We ran DFT (r2SCAN) on Be2SiO4 in I-4 and found that its volumetric mass density is 3.07 g/cm^3 and its crystal binding energy relative to isolated atoms is 6.28 eV atom⁻¹. As measured, Be2SiO4 (phenakite, R-3) has a density of 2.95 g/cm³ (single crystal).
When K2Ni3Se4 in Fmmm is calculated with DFT (r2SCAN), the volumetric mass density is 4.50 g/cm^3, the energy relative to the most stable decomposition products is -50 meV/atom and the crystal binding energy relative to isolated atoms is 3.61 eV atom⁻¹.